Calculations on the third transition state in the aqueous cleavage of the Ge-Ge bond of GeH(OH)2-GeH3 (a cluster model of germanium) by HF2⁻ with NH4⁺ (3 further explicit waters, etchant at 1 mol/L, its parts already together, associative path; at this point: H transfer) with ωB97M-V/SMD//B3LYP-D4 yield an intrinsic atomic orbital charge on the central Ge of 1.54 e and an intrinsic atomic orbital charge on the leaving Ge of -0.16 e.
With harmonic transition-state theory on RPBE//rev-vdW-DF2, we obtain for the reaction Al(CH3)2I* → Al(CH3)2* + I* on Al/Cu-terminated η2-CuAl(001) (axes b < c < a) a log10 of the forward rate constant in s⁻¹ (200 °C) of 8.8, a log10 of the forward rate constant in s⁻¹ (300 °C) of 9.5, a log10 of the forward rate constant in s⁻¹ (400 °C) of 10.0, a log10 of the backward rate constant in s⁻¹ (300 °C, per site at unit coverages) of 9.6 and a log10 of the reaction probability per collision from the gas (300 °C) of -2.5.
Calculations on a pair made of a tantalum atom occupying a zirconium lattice site and a carbon atom occupying an oxygen lattice site (TaZr–CO) in m-ZrO2 (charge 0, spin 1/2, on the O site with 4 Zr at a mean 2.21 Å, about C1 symmetry, nucleus: O with 4 Zr at 2.15 to 2.27 Å, 2.76 Å from the atom with the most spin) with HSE06 hybrid DFT (remark: this charge is never the stable one) yield a principal ¹⁷O hyperfine value (smallest in size) of -1.34 MHz, a principal ¹⁷O hyperfine value (middle in size) of -1.58 MHz, a principal ¹⁷O hyperfine value (largest in size) of -11.2 MHz and a core-polarization part of the isotropic ¹⁷O hyperfine coupling of 2.30 MHz.
Calculations on an iron atom occupying an yttrium lattice site (FeY) in cubic Y2O3 (space group Ia-3, cubic) (Y site in a shell of 6 O, mean radius 2.28 Å, charge states 0 and -1 with net moments of 5 μB and 4 μB respectively) with r2SCAN meta-GGA (remark: such energies were too low in their lab check) yield a vertical emission energy if radiative (electron capture at charge 0) of 0.67 eV and a vertical photoionization energy (electron release from charge -1) of 2.82 eV.
With r²SCAN with semicore states, we obtain for a Zn atom (bonded to 4 O at 1.91 to 2.10 Å) in a-InGaZnO (In:Ga:Zn = 10:1:1) (pristine, quenched model 7) (remark: such values missed their lab check; a learned potential made the glass) a quadrupole coupling C_Q of ⁶⁷Zn of 27.2 MHz.
Calculations on Nb self-diffusion along the Σ5 (210)[001] symmetric tilt grain boundary in bcc Nb with RPBE (remark: the same calculation in r2SCAN missed its lab check; may depend on the cell's width) yield a migration barrier of the Nb self-interstitial (along [1-20]) of 1.64 eV.
With PBEsol on r²SCAN geometries, we obtain for the recoil ejection of GeHSiF3 from the surface of slab of Si0.5Ge0.5(100)-(2×1) with each dimer atom capped by a single H and HF subsequently added at an areal density of 3.3 nm⁻² (recoil group: whole GeHSiF3, direction: outward normal, Ge-Ge bonds to surface: 2, depth of group's Ge below highest atom: 3.13 Å, cell: 1.22 nm², temperature: 0 K) (remark: not checked against measurements) a frozen-atom removal energy (to take neutral GeHSiF3 far away with every atom frozen) of 4.19 eV.
With r2SCAN meta-GGA, we obtain for GaN (space group F-43m, cubic) ((111)[11-2] shear loading, all other σ_ij = 0) a strain energy (at 21% shear strain) of 98.5 meV/atom, a strain energy (at 24.5% shear strain) of 128.9 meV/atom, a strain energy (at 28% shear strain) of 162.0 meV/atom, a strain energy (at 31.5% shear strain) of 197.9 meV/atom, a strain energy (at 35% shear strain) of 236.1 meV/atom and a strain energy (at 38.5% shear strain) of 276.5 meV/atom.